Simulation summary

Pr₄Sc₃Ni₃ (P6₃mc, No. 186), N at an interstitial site by DFT-r2SCAN (remark: 4f moments left out) => difference in total cell magnetic moment (with minus without one interstitial N atom) 0.00 Bohr magnetons
LiSc₄Al₃ (P4/mmm, No. 123), N at an interstitial site by DFT-r2SCAN => difference in total cell magnetic moment (with minus without one interstitial N atom) 0.00 Bohr magnetons
Sc₅PdGe₂ (Cmcm, No. 63), N at an interstitial site by revTPSS => difference in total cell magnetic moment (with minus without one interstitial N atom) 0.00 Bohr magnetons
TbCuSi (P6₃/mmc, No. 194), N at an interstitial site by DFT-r2SCAN (remark: 4f moments left out) => difference in total cell magnetic moment (with minus without one interstitial N atom) 0.00 Bohr magnetons